Computed values

[a collision-limit estimate on r²SCAN-D4//PBE0-D3(BJ)] gas-phase reaction RuCpMe(CO)2 → RuCpMe(CO) + CO (remark: not checked against measurements): log10 of an upper bound on the high-pressure rate constant in s⁻¹ (200 °C) = -7.1, log10 of an upper bound on the high-pressure rate constant in s⁻¹ (300 °C) = -2.6, log10 of an upper bound on the high-pressure rate constant in s⁻¹ (400 °C) = 0.5
[a collision-limit estimate on CCSD(T)//PBE0-D3(BJ)] gas-phase reaction WF5(OMe) → WF5 + OMe (remark: not checked against measurements): log10 of an upper bound on the high-pressure rate constant in s⁻¹ (200 °C) = -23.4, log10 of an upper bound on the high-pressure rate constant in s⁻¹ (300 °C) = -15.9, log10 of an upper bound on the high-pressure rate constant in s⁻¹ (400 °C) = -10.7
[a collision-limit estimate on PBE0-D3(BJ)] gas-phase reaction GeH3(SiH3) → GeH3 + SiH3 (remark: not checked against measurements): log10 of an upper bound on the high-pressure rate constant in s⁻¹ (200 °C) = -14.9, log10 of an upper bound on the high-pressure rate constant in s⁻¹ (300 °C) = -9.2, log10 of an upper bound on the high-pressure rate constant in s⁻¹ (400 °C) = -5.3
[a collision-limit estimate on r²SCAN-D4//PBE0-D3(BJ)] gas-phase reaction YCl2(SH) → YCl2 + SH (remark: not checked against measurements): log10 of an upper bound on the high-pressure rate constant in s⁻¹ (200 °C) = -25.8, log10 of an upper bound on the high-pressure rate constant in s⁻¹ (300 °C) = -18.3, log10 of an upper bound on the high-pressure rate constant in s⁻¹ (400 °C) = -13.0
[a collision-limit estimate on r²SCAN-D4//PBE0-D3(BJ)] gas-phase reaction Ba(iPrCp)2 → Ba(iPrCp) + iPrCp (remark: not checked against measurements): log10 of an upper bound on the high-pressure rate constant in s⁻¹ (200 °C) = -18.5, log10 of an upper bound on the high-pressure rate constant in s⁻¹ (300 °C) = -11.6, log10 of an upper bound on the high-pressure rate constant in s⁻¹ (400 °C) = -6.7
[a collision-limit estimate on CCSD(T)//PBE0-D3(BJ)] gas-phase reaction InMe2(OMe) → InMe2 + OMe (remark: not checked against measurements): log10 of an upper bound on the high-pressure rate constant in s⁻¹ (200 °C) = -18.5, log10 of an upper bound on the high-pressure rate constant in s⁻¹ (300 °C) = -12.0, log10 of an upper bound on the high-pressure rate constant in s⁻¹ (400 °C) = -7.4
[a collision-limit estimate on r²SCAN-D4//PBE0-D3(BJ)] gas-phase reaction ReCp(CO)2(N2) → ReCp(CO)(N2) + CO (remark: not checked against measurements; a ground state's spin is unsure): log10 of an upper bound on the high-pressure rate constant in s⁻¹ (200 °C) = -14.9, log10 of an upper bound on the high-pressure rate constant in s⁻¹ (300 °C) = -9.1, log10 of an upper bound on the high-pressure rate constant in s⁻¹ (400 °C) = -5.1
[a collision-limit estimate on PBE0-D3(BJ)] the gas-phase reaction SF5 → SF4 + F (remark: not checked against measurements): log10 of an upper bound on the high-pressure rate constant in s⁻¹ (200 °C) = -1.8, log10 of an upper bound on the high-pressure rate constant in s⁻¹ (300 °C) = 1.6, log10 of an upper bound on the high-pressure rate constant in s⁻¹ (400 °C) = 3.9
[a collision-limit estimate on r²SCAN-D4//PBE0-D3(BJ)] gas-phase reaction Hf(OH)(OMe)3 → Hf(OMe)3 + OH (remark: not checked against measurements): log10 of an upper bound on the high-pressure rate constant in s⁻¹ (200 °C) = -39.0, log10 of an upper bound on the high-pressure rate constant in s⁻¹ (300 °C) = -29.0, log10 of an upper bound on the high-pressure rate constant in s⁻¹ (400 °C) = -21.9
[a collision-limit estimate on PBE0-D3(BJ)] gas-phase reaction Zr(NMe2)2(OiPr)2 → Zr(NMe2)(OiPr)2 + NMe2 (remark: not checked against measurements): log10 of an upper bound on the high-pressure rate constant in s⁻¹ (200 °C) = -18.2, log10 of an upper bound on the high-pressure rate constant in s⁻¹ (300 °C) = -11.5, log10 of an upper bound on the high-pressure rate constant in s⁻¹ (400 °C) = -6.9
[a collision-limit estimate on ωB97M(2)//PBE0-D3(BJ)] the gas-phase reaction Hf(iPr)Cl3 → HfCl3 + iPr (remark: not checked against measurements): log10 of an upper bound on the high-pressure rate constant in s⁻¹ (200 °C) = -13.2, log10 of an upper bound on the high-pressure rate constant in s⁻¹ (300 °C) = -7.6, log10 of an upper bound on the high-pressure rate constant in s⁻¹ (400 °C) = -3.6
[a collision-limit estimate on r²SCAN-D4//PBE0-D3(BJ)] gas-phase reaction Rh(iPr-amd)3 → Rh(iPr-amd)2 + iPr-amd, iPr-amd: N,N'-diisopropylacetamidinato (remark: not checked against measurements): log10 of an upper bound on the high-pressure rate constant in s⁻¹ (200 °C) = -4.8, log10 of an upper bound on the high-pressure rate constant in s⁻¹ (300 °C) = 0.1, log10 of an upper bound on the high-pressure rate constant in s⁻¹ (400 °C) = 3.6
[a collision-limit estimate on CCSD(T)//PBE0-D3(BJ)] the gas-phase reaction AsMe2 → AsMe + Me (remark: not checked against measurements): log10 of an upper bound on the high-pressure rate constant in s⁻¹ (200 °C) = -9.6, log10 of an upper bound on the high-pressure rate constant in s⁻¹ (300 °C) = -4.9, log10 of an upper bound on the high-pressure rate constant in s⁻¹ (400 °C) = -1.6
[a collision-limit estimate on ωB97M(2)//PBE0-D3(BJ)] gas-phase reaction BiHMe2 → BiMe2 + H (remark: not checked against measurements): log10 of an upper bound on the high-pressure rate constant in s⁻¹ (200 °C) = -10.9, log10 of an upper bound on the high-pressure rate constant in s⁻¹ (300 °C) = -6.2, log10 of an upper bound on the high-pressure rate constant in s⁻¹ (400 °C) = -2.8
[a collision-limit estimate on r²SCAN-D4//PBE0-D3(BJ)] the gas-phase reaction AlMeCl2 → AlMeCl + Cl (remark: not checked against measurements): log10 of an upper bound on the high-pressure rate constant in s⁻¹ (200 °C) = -36.8, log10 of an upper bound on the high-pressure rate constant in s⁻¹ (300 °C) = -27.4, log10 of an upper bound on the high-pressure rate constant in s⁻¹ (400 °C) = -20.8
[a collision-limit estimate on PBE0-D3(BJ)] gas-phase reaction Ta(NtBu)(NMe2)3 → Ta(NtBu)(NMe2)2 + NMe2 (remark: not checked against measurements): log10 of an upper bound on the high-pressure rate constant in s⁻¹ (200 °C) = -19.8, log10 of an upper bound on the high-pressure rate constant in s⁻¹ (300 °C) = -12.7, log10 of an upper bound on the high-pressure rate constant in s⁻¹ (400 °C) = -7.8
[a collision-limit estimate on ωB97M(2)//PBE0-D3(BJ)] gas-phase reaction In(allyl)Me2 → InMe2 + allyl (remark: not checked against measurements): log10 of an upper bound on the high-pressure rate constant in s⁻¹ (200 °C) = -4.8, log10 of an upper bound on the high-pressure rate constant in s⁻¹ (300 °C) = -0.7, log10 of an upper bound on the high-pressure rate constant in s⁻¹ (400 °C) = 2.2
[a collision-limit estimate on ωB97M-V//PBE0-D3(BJ)] gas-phase reaction TaF4(OH) → TaF3(OH) + F (remark: not checked against measurements): log10 of an upper bound on the high-pressure rate constant in s⁻¹ (200 °C) = -46.1, log10 of an upper bound on the high-pressure rate constant in s⁻¹ (300 °C) = -35.0, log10 of an upper bound on the high-pressure rate constant in s⁻¹ (400 °C) = -27.1
[a collision-limit estimate on PBE0-D3(BJ)] gas-phase reaction Rh(MeCp)(chd) → Rh(MeCp) + chd, chd: 1,3-cyclohexadiene (remark: not checked against measurements): log10 of an upper bound on the high-pressure rate constant in s⁻¹ (200 °C) = -15.7, log10 of an upper bound on the high-pressure rate constant in s⁻¹ (300 °C) = -9.3, log10 of an upper bound on the high-pressure rate constant in s⁻¹ (400 °C) = -4.8
[a collision-limit estimate on PBE0-D3(BJ)] the gas-phase reaction Si(CH2Ph)Cl3 → SiCl3 + CH2Ph (remark: not checked against measurements): log10 of an upper bound on the high-pressure rate constant in s⁻¹ (200 °C) = -15.7, log10 of an upper bound on the high-pressure rate constant in s⁻¹ (300 °C) = -9.4, log10 of an upper bound on the high-pressure rate constant in s⁻¹ (400 °C) = -5.0
[a collision-limit estimate on ωB97M(2)//PBE0-D3(BJ)] gas-phase reaction MoO2(OEt)2 → MoO2(OEt) + OEt (remark: not checked against measurements): log10 of an upper bound on the high-pressure rate constant in s⁻¹ (200 °C) = -24.5, log10 of an upper bound on the high-pressure rate constant in s⁻¹ (300 °C) = -16.6, log10 of an upper bound on the high-pressure rate constant in s⁻¹ (400 °C) = -11.1
[a collision-limit estimate on r²SCAN-D4//PBE0-D3(BJ)] gas-phase reaction TaCl5(PH3) → TaCl5 + PH3 (remark: not checked against measurements): log10 of an upper bound on the high-pressure rate constant in s⁻¹ (200 °C) = 11.1, log10 of an upper bound on the high-pressure rate constant in s⁻¹ (300 °C) = 12.2, log10 of an upper bound on the high-pressure rate constant in s⁻¹ (400 °C) = 13.0
[a collision-limit estimate on PBE0-D3(BJ)] gas-phase reaction HfF3(OH) → HfF3 + OH (remark: not checked against measurements): log10 of an upper bound on the high-pressure rate constant in s⁻¹ (200 °C) = -42.0, log10 of an upper bound on the high-pressure rate constant in s⁻¹ (300 °C) = -31.8, log10 of an upper bound on the high-pressure rate constant in s⁻¹ (400 °C) = -24.6
[a collision-limit estimate on ωB97M-V//PBE0-D3(BJ)] the gas-phase reaction Se(NH2)2 → Se(NH2) + NH2 (remark: not checked against measurements): log10 of an upper bound on the high-pressure rate constant in s⁻¹ (200 °C) = -6.7, log10 of an upper bound on the high-pressure rate constant in s⁻¹ (300 °C) = -2.3, log10 of an upper bound on the high-pressure rate constant in s⁻¹ (400 °C) = 0.8
[a collision-limit estimate on ωB97M-V//PBE0-D3(BJ)] the gas-phase reaction Al(CH2SiMe3)Cl2 → AlCl2 + CH2SiMe3 (remark: not checked against measurements): log10 of an upper bound on the high-pressure rate constant in s⁻¹ (200 °C) = -20.6, log10 of an upper bound on the high-pressure rate constant in s⁻¹ (300 °C) = -13.5, log10 of an upper bound on the high-pressure rate constant in s⁻¹ (400 °C) = -8.5
[a collision-limit estimate on PBE0-D3(BJ)] the gas-phase reaction HfI4 → HfI3 + I (remark: not checked against measurements): log10 of an upper bound on the high-pressure rate constant in s⁻¹ (200 °C) = -21.4, log10 of an upper bound on the high-pressure rate constant in s⁻¹ (300 °C) = -14.6, log10 of an upper bound on the high-pressure rate constant in s⁻¹ (400 °C) = -9.8
[a collision-limit estimate on ωB97M-V//PBE0-D3(BJ)] the gas-phase reaction Co(MeCp)(C2H4)2 → Co(MeCp)(C2H4) + C2H4 (remark: not checked against measurements; unsure, as CCSD(T) disagrees; at the collision or kT/h limit): log10 of an upper bound on the high-pressure rate constant in s⁻¹ (200 °C) = 13.0, log10 of an upper bound on the high-pressure rate constant in s⁻¹ (300 °C) = 13.1, log10 of an upper bound on the high-pressure rate constant in s⁻¹ (400 °C) = 13.1
[a collision-limit estimate on ωB97M(2)//PBE0-D3(BJ)] gas-phase reaction Mg(SiMe3)Cl → MgCl + SiMe3 (remark: not checked against measurements): log10 of an upper bound on the high-pressure rate constant in s⁻¹ (200 °C) = -7.1, log10 of an upper bound on the high-pressure rate constant in s⁻¹ (300 °C) = -2.7, log10 of an upper bound on the high-pressure rate constant in s⁻¹ (400 °C) = 0.4
[a collision-limit estimate on ωB97M-V//PBE0-D3(BJ)] gas-phase reaction W(tBu)F5 → WF5 + tBu (remark: not checked against measurements): log10 of an upper bound on the high-pressure rate constant in s⁻¹ (200 °C) = 3.3, log10 of an upper bound on the high-pressure rate constant in s⁻¹ (300 °C) = 6.3, log10 of an upper bound on the high-pressure rate constant in s⁻¹ (400 °C) = 8.5
[a collision-limit estimate on r²SCAN-D4//PBE0-D3(BJ)] gas-phase reaction Sb(OtBu)3 → Sb(OtBu)2 + OtBu (remark: not checked against measurements): log10 of an upper bound on the high-pressure rate constant in s⁻¹ (200 °C) = -12.9, log10 of an upper bound on the high-pressure rate constant in s⁻¹ (300 °C) = -7.0, log10 of an upper bound on the high-pressure rate constant in s⁻¹ (400 °C) = -2.9
[a collision-limit estimate on ωB97M-V//PBE0-D3(BJ)] the gas-phase reaction SiMe3Cl → SiMe3 + Cl (remark: not checked against measurements): log10 of an upper bound on the high-pressure rate constant in s⁻¹ (200 °C) = -38.2, log10 of an upper bound on the high-pressure rate constant in s⁻¹ (300 °C) = -28.6, log10 of an upper bound on the high-pressure rate constant in s⁻¹ (400 °C) = -21.8
[a collision-limit estimate on ωB97M(2)//PBE0-D3(BJ)] the gas-phase reaction GeCl3(NH2) → GeCl3 + NH2 (remark: not checked against measurements): log10 of an upper bound on the high-pressure rate constant in s⁻¹ (200 °C) = -21.5, log10 of an upper bound on the high-pressure rate constant in s⁻¹ (300 °C) = -14.6, log10 of an upper bound on the high-pressure rate constant in s⁻¹ (400 °C) = -9.8